- (0001) face of wurtzite-structure ZnO after hydroxylation, carrying 5.6 OH bridges per nm², surface Zn atom (bonded to 4 O; 1.2 Å below the adsorbate-free surface's top heavy atom; one of 5 alike) beside reacted SiHMe3 (split into C3H9Si (on O) and H (on Zn)), adsorbed at an areal density of 0.92/nm²: PBEsol ΔSCF on r2SCAN+rVV10 geometries (remark: its lab check passed, but had no case like this; the slab has an unscreened polarization field; the slab's own field lowers the top's lines by roughly 0.2 eV against the substrate's; other products may be lower) core-level Zn 2p3/2 binding-energy shift (relative to the substrate's own line) 0.49 eV